| formula | symmetry | system | functional | result |
|---|---|---|---|---|
| rhombohedral KScS2 | R-3m | - | HSE06, on the structure from r2SCAN | electronic contribution to the relative permittivity at the HSE06 level 4.79 |
| orthorhombic LiZnSbO4 | Imma | - | r2SCAN | volume per atom 11.0 Å^3/atom |
| tetragonal Sr3Be2P2F4 | I4/mmm | temperature: 300 | r2SCAN | lattice contribution to the thermal conductivity at 300 K, maximized over direction (Boltzmann equation, r2SCAN functional) 9.22 W m-1 K-1; smallest principal value of the lattice thermal conductivity tensor at 300 K from the Boltzmann transport equation with r²SCAN 3.34 W m-1 K-1; r2SCAN Boltzmann-transport lattice thermal conductivity anisotropy (highest/lowest direction) at 300 K 2.76; isotropic average of the lattice thermal conductivity tensor at 300 K without isotopic disorder (phonon Boltzmann equation, r2SCAN meta-GGA) 7.28 W m-1 K-1; average relative linewidth ⟨Γ/ω⟩ at 300 K from the r2SCAN phonon Boltzmann equation 1.5 %; κ-weighted median phonon MFP (r2SCAN, BTE, 300 K) 13.3 nm |
| hexagonal ZrCoSn | P-62m | - | r2SCAN | computed band gap 0.00 eV |
| stannite-type CuZn2InSe4 | - | - | r2SCAN+rVV10 | net magnetic moment μ 0.00 μB/atom |
| triclinic Ga4Si3O8 | P-1 | - | r2SCAN | volume per atom 18.9 Å^3/atom |
| tetragonal BaAgTeCl | P4/nmm | temperature: 300, bands: hse06, doping: 19 | Boltzmann transport at a constant relaxation time (r2SCAN's bands fitted to HSE06's, with spin-orbit coupling) | CRTA Seebeck coefficient α at n_h = 10¹⁹ cm⁻³ and T = 300 K 294 μV/K; hole conductivity effective mass at 300 K and a carrier concentration of 10¹⁹ cm⁻³ 0.74 m_e; N_v*K* for 10¹⁹ holes/cm³ at T = 300 K 1.5; maximum p-type power factor at 300 K (τ = 10 fs) 6.1 μW/(cm K²); peak thermoelectric power factor (PF) for holes along the most favourable axis at 300 K with a constant relaxation time of 10 fs 8.3 μW/(cm K²); p-type power factor anisotropy at 300 K (best-axis peak over worst-axis value at the same doping) 4.2 |
| monoclinic CsCuSeO3 | P21/m | - | HSE06 | computed band gap 4.11 eV |
| cubic thallium monotelluride | Pm-3m | - | r2SCAN+rVV10 | minimum plasma frequency over polarization directions 6.08 eV; total solar absorptance of a smooth, flat surface 30 %; −ε_1/ε_2 at 532 nm 0.00; reflectivity at 532 nm 9 %; visible light transmittance of a film 10 nm thick 87 % |
| rhombohedral YIr2Al | R-3m | - | r2SCAN | volume per atom 17.3 Å^3/atom |
| AgPbMgF5 | C2/c | - | the Bethe-Salpeter equation (on r2SCAN's bands) | S_1 exciton binding energy (BSE) 1.394 eV; energy of the first bright exciton relative to the lowest singlet exciton 833 meV; energy of the first non-dark singlet exciton relative to the lowest singlet 0.000 meV; total oscillator strength f_tot of the first bright exciton 0.15 per nm³; oscillator strength f of the lowest-energy bright exciton, maximized over light polarization 0.5 per nm³; singlet–triplet energy gap ΔE_ST 500.3 meV |
| tetragonal NaPd2In | I4/mmm | - | a learned potential, harmonic, on a structure that the potential relaxed and DFT didn't | lowest Γ-point optical phonon frequency from a machine-learned potential (negative if imaginary) 114 cm⁻¹; maximum phonon frequency at Γ from a machine-learned interatomic potential (no NAC) 264 cm⁻¹; lowest cell-doubling zone-boundary phonon frequency (MLIP, imaginary modes shown as negative) 35 cm⁻¹; wavenumber of the largest imaginary mode from a machine-learned force field (written as negative, 0 if absent) 0 cm⁻¹; maximum phonon frequency (machine-learning potential) 270 cm⁻¹; average vibrational frequency calculated with a machine-learned force field 146 cm⁻¹ |
| trigonal Na3F5 | P-3m1 | - | r2SCAN | density 2.58 g/cm^3; energy above the lowest-energy combination of other phases 35 meV per atom; cohesive energy (E_coh) 3.14 eV atom⁻¹ |
| Ti2MoGe2 | P4/mbm | element: Ge | a learned potential, harmonic, on a structure that the potential relaxed and DFT didn't | lowest Γ-point optical phonon frequency from a machine-learned potential (negative if imaginary) 111 cm⁻¹; maximum phonon frequency at Γ from a machine-learned interatomic potential (no NAC) 339 cm⁻¹; lowest cell-doubling zone-boundary phonon frequency (MLIP, imaginary modes shown as negative) 88 cm⁻¹; wavenumber of the largest imaginary mode from a machine-learned force field (written as negative, 0 if absent) 0 cm⁻¹; maximum phonon frequency (machine-learning potential) 351 cm⁻¹; average vibrational frequency calculated with a machine-learned force field 213 cm⁻¹ |
| orthorhombic AgAuS | Fddd | - | HSE06 | computed band gap 1.13 eV |
| tetragonal Mg2Rh | I4/mmm | - | PBEsol | enthalpy of formation -0.37 eV atom⁻¹ |
| monoclinic LiZn2BO4 | Pc | - | GW (G₀W₀@r2SCAN) | computed band gap 5.64 eV |
| LiAuF6 | R-3 | - | HSE06 | computed band gap 4.28 eV |
| tetragonal TbNi2H6 | P4/mmm | - | r2SCAN | volume per atom 8.6 Å^3/atom |
| tetragonal CaAlSiH | P4/nmm | - | r2SCAN | volume per atom 17.0 Å^3/atom |
| InGaS3 | P3m1 | - | r2SCAN+rVV10 | density 4.25 g/cm^3; cohesive energy (E_coh) 3.76 eV atom⁻¹ |
| Mg2RuZn | Fm-3m | - | r2SCAN | photon-energy span of the hyperbolic band 0.00 eV; C* (CIE L*C*h) 4; lightness L* 77; CIE a* 2; b* color value (+ yellow, − blue) 4; minimum plasma frequency over polarization directions 5.42 eV |
| monoclinic K2SnI4 | C2/m | - | r2SCAN+rVV10 with independent particles and HSE06's gap | ε_∞ (IPA) 3.96; spread of the absorption onset energy E_onset between polarisations 1.21 eV; photovoltaic efficiency limit for an absorber thickness of 500 nm 11.2 %; absorption coefficient at 589 nm 0.00 per μm |
| rhombohedral RbZr3C2O2 | R-3m | - | r2SCAN | density 6.07 g/cm^3; energy above the lowest-energy combination of other phases 22 meV per atom; cohesive energy (E_coh) 6.73 eV atom⁻¹; DOS(E_F) 0.11 per eV per atom |
| NaLaGeS4 | P21 | - | r2SCAN | net magnetic moment μ 0.00 μB/atom |
| orthorhombic Hg3CdAs2I2 | Pmc21 | - | r2SCAN+rVV10 | density 7.09 g/cm^3; energy above the lowest-energy combination of other phases 30 meV per atom; cohesive energy (E_coh) 1.81 eV atom⁻¹ |
| cubic rubidium germanium trichloride | P213 | - | r2SCAN | net magnetic moment μ 0.00 μB/atom |
| PdCdSb | F-43m | - | r2SCAN, from the optical spectrum | plasma frequency of the conduction electrons 6.29 eV |
| tetragonal Na2PdH2 | I4/mmm | - | r2SCAN | density 3.63 g/cm^3; energy above the lowest-energy combination of other phases -37 meV per atom; cohesive energy (E_coh) 2.51 eV atom⁻¹; DOS(E_F) 0.07 per eV per atom |
| Sr2CdSb2 | Cmc21 | - | HSE06 | volume per atom 34.1 Å^3/atom |
| NaLiUO4 | Pmc21 | - | r2SCAN | density 6.05 g/cm^3; energy above the lowest-energy combination of other phases 41 meV per atom; cohesive energy (E_coh) 5.61 eV atom⁻¹ |
| tetragonal ScBe2B2C | I4/mmm | - | r2SCAN | volume per atom 9.4 Å^3/atom |